Calculated properties

## wurtzite GaN, iron at the gallium position adjacent to magnesium at the gallium position, charge -1, Cs symmetry, local vibrational mode: the 2nd highest of 3, in a phonon gap
r2SCAN results
remark: its lab check passed, but had no case like this
harmonic wavenumber shift Δν̃ of the ²⁶Mg-labelled defect relative to the ²⁴Mg defect: -6.1 cm^-1

## adsorbate-free Pt(111), C atom (in C12H9Co2O6; bonded to 2 C, and to 2 Pt of the surface) of reacted dicobalt hexacarbonyl tert-butylacetylene (split into C12H9Co2O6 (on Pt) and H (on Pt)), coverage 0.94 per nm²
RPBE ΔSCF on r2SCAN+rVV10 geometries results
remark: its lab check passed, but had no case like this; other products may be lower
C 1s core-level binding energy (CLBE, Fermi-level reference, aligned to one measured peak): 283.94 eV

## 3C-GaP, rhenium at the gallium position
G0W0 from r2SCAN + r2SCAN relaxation energies results
remark: spin-orbit coupling matters here, and is left out; less sure for a partly filled d or f shell; not converged with the cell's size; not checked against measurements
(+1/0) charge transition level above the VBM: 0.53 eV
(0/-1) charge transition level above the VBM: 1.84 eV

## beta-Ga2O3, germanium at the gallium position adjacent to zinc at the gallium position, charge +1, spin 1/2, on the Ga site with 4 O at a mean 1.84 Å and the Ga site with 4 O at a mean 1.84 Å, about C1 symmetry, nucleus: O with 3 Ga at 1.87 to 2.02 Å, 2.41 Å from the atom with the most spin
HSE06 results
isotropic ¹⁷O HFCC: -50.9 MHz
electron–nuclear dipolar coupling constant T for ¹⁷O (A∥ = A_iso + 2T): -38.2 MHz
quadrupolar coupling constant χ of oxygen-17: 1.43 MHz
electric field gradient asymmetry parameter: 0.01
∫(ρ↑ − ρ↓) dV over the atom's Voronoi cell: 0.225 electrons
PAW-sphere s spin population of the atom: 0.008 electrons

## antipolar o-Hf0.5Zr0.5O2 (100) film (Pbca, freestanding, 6 cation layers thick), indexed on a 10.0 × 5.2 × 5.1 Å cell, Hf and Zr in alternate planes, with 2 NH3 taken up on each face per 27 Å² cell
HSE06 on r2SCAN+rVV10 geometries results
remark: not checked against measurements; sensitive to the arrangement of H; the k-mesh can miss a band edge
average ionization potential of the two surfaces: 5.28 eV

## monolayer ZrSe2 on a polar monolayer of α-In2Se3-type In2S3, 1×1 on 1×1 cells, the polar layer strained to fit, as the polar layer's dipole switches from away from ZrSe2 to toward it
HSE06-D3(BJ) on r2SCAN+rVV10 geometries results
remark: not checked against measurements
electrostatic potential step change, top minus bottom vacuum: 3.405 V

## As3≡Ga• dangling bond near the Al2O3/In0.5Ga0.5As(110) interface, 1.2 Å into the In0.5Ga0.5As from interface 1, the upper (110) face of In0.5Ga0.5As against Al2O3, total charge 0, reaction: Ga• + H2 → Ga-H + H
LC-ωPBE results
remark: one path at one site in one model; the released atom ends up bonded, not free; not checked against measurements
ΔEIS vs. DB⁰ + H2(g): 0.22 eV
ETS − E(DB⁰) − E(H2, gas): 1.38 eV

## F at the Σ11 (113)[1-10] STGB in fcc Al, 1.08 solute atoms per nm²
r2SCAN results
remark: this method missed its lab check
E_seg at the most stable site (reference: most stable site in bulk Al, negative = bound): -0.54 eV